Simulation summary

At the MS2 level, CaMoSe4 (I4_1/a, #88) (remark: doubtful: it includes the strain energy of another functional's geometry) shows a formation energy of -0.66 eV atom⁻¹. According to AM05, Ba2IrCu (Amm2, #38) has a formation energy of 0.00 eV atom⁻¹. At the LDA level, IrPt (Pmma, #51) shows a formation energy of 0.18 eV atom⁻¹. According to PET-MAD-S 1.6+D3(BJ) (machine-learned potential), Zn3PI3 (Pm, #6) has a formation energy of -0.71 eV atom⁻¹. According to PBEsol, Ba3Ga2O6 (I4/mmm, #139) has a formation energy of -2.43 eV atom⁻¹. At the r²SCAN level, Ti2WB2 (P4/mbm) shows a formation energy of -0.69 eV atom⁻¹. At the optB88-vdW level, Cs2NaLiTeSe (I212121) (remark: doubtful: it includes the strain energy of another functional's geometry) shows a formation energy of -1.18 eV atom⁻¹. At the RPA@r2SCAN level, hexagonal VB2 shows a formation energy of -0.72 eV atom⁻¹. Measurements on it find a formation enthalpy of -48.7 kcal/mol (298 K).